First-principles data

Substitutional N on the O site in a sheet of TeO$_{3}$ (site fraction 1/24) was studied in DFT (r2SCAN), where its lattice constant a equals 5.186 angstrom, its vertical height h between the lowest and highest atoms equals 2.355 angstrom, its average distance from the dopant site to its 2 nearest neighbors equals 2.071 angstrom and its areal strain based on area per atom equals 0.394 %.
Within TPSS, a neutral O interstitial in In4As3Sb in P1 (32-atom cell, from the pure elements) (remark: doubtful: it includes the strain energy of another functional's geometry) is found to have a formation energy of -0.9 eV.
Within PET-OMat-S (machine-learned potential), a neutral Sn vacancy defect (site 4 of 5) in Sn$_{5}$Ge$_{10}$Si in P3m1 (48 atoms per supercell, pure elements as reference) is found to have a formation energy of 1.5 eV.
A neutral Sc vacancy defect (site 2 of 3) in Sc$_{5}$TiAs$_{6}$ in C2/m (36 atoms/cell) was studied in r2SCAN+SOC, where its density of states within about 0.4 eV of the Fermi energy equals 0.217 states/eV per atom.
Within DFT (PBEsol), substitutional Sn on the Sb site (site 2 of 3) in Al$_{6}$AsSb$_{5}$ in C2 (site fraction 1/20) is found to have a calculated widest band gap in the vicinity of the Fermi level of 0.855 eV and a calculated ε(lowest unoccupied) − ε(highest occupied) of 0.000 eV.
Within r2SCAN+SOC, ScCuGe in P$\bar{6}$2m (remark: doubtful: it includes the strain energy of another functional's geometry) is found to have a ΔE$_{f}$ of -0.7 eV/atom.
Pb substituting for Ti (site 2 of 2) in HfZrTi2N4 in P4mm (1 in 8) was studied in HSE12, where its density of states within about 0.4 eV of the Fermi energy equals 0.228 states/eV per atom.
A neutral Mo vacancy defect (site 2 of 2) in TaWMo$_{2}$N$_{4}$ in C2 (24 atoms/cell) was studied in DFT (r2SCAN), where its density of states within about 0.4 eV of the Fermi energy equals 0.301 states/eV per atom.
Within DFT (r2SCAN), substitutional Ca on the Ba site (site 1 of 2) in Ba$_{3}$Hf$_{2}$InO$_{9}$ in P$\bar{3}$m1 (site fraction 1/6) is found to have a density of states within about 0.4 eV of the Fermi energy of 0.769 states/eV per atom.
Within DFT (PBEsol), Y$_{3}$Te$_{2}$Se(100) surface in I4/mmm (8.4 Å slab) is found to have a density of states within about 0.2 eV of the Fermi energy of 0.752 states/eV per atom.
SrNiCuSi(11$\bar{2}$0) surface in P$\bar{6}$m2 (8.1 Å slab) was studied in PET-OMat-S (machine-learned potential), where its surface energy per unit area equals 1.0 J/m2.
Within DFT (PBEsol), the (100) surface of La3Zn2Ga in Cmmm (5.2 Å film) is found to have a density of states within about 0.2 eV of the Fermi energy of 1.104 states/eV per atom.
Ge substituting for Sb in YGa2Sb in P4/mmm (1 in 8) was studied in DFT (r2SCAN), where its lattice constant a equals 4.477 angstrom, its unit cell dimension c equals 4.322 angstrom, its average distance from the dopant site to its 12 nearest neighbors equals 3.036 angstrom and its lattice volume change on a per-atom basis equals -1.319 %.
BaPt$_{2}$GeBi(100) surface in P2$_{1}$/m (14.3 Å slab) was studied in r2SCAN+SOC, where its surface energy per unit area equals 0.6 J/m2.
Substitutional Si on the Ga site (site 1 of 2) in ScIn$_{2}$Ga$_{2}$N$_{5}$ in R3m (site fraction 1/6) was studied in r2SCAN+D3(BJ)-ATM, where its calculated widest band gap in the vicinity of the Fermi level equals 0.618 eV and its calculated ε(lowest unoccupied) − ε(highest occupied) equals 0.000 eV.
Within BEEF-vdW, LaY$_{2}$Fe$_{8}$Ni in R3m is found to have a spin polarisation near the Fermi level of -53.39 % and a maximum spin magnetic moment on a single atom of 2.495 μ_B.